DFT results

Crystal  Space group  Functional  Result
La2AlWN5  P4/nmm  r²SCAN  average volume per atom 14.8 Å³/atom
Ba3(PO4)2  R-3m  diffusion Monte Carlo on cohesion (with LDA's fixed nodes)  atomisation energy per atom calculated with diffusion QMC 5.87 eV/atom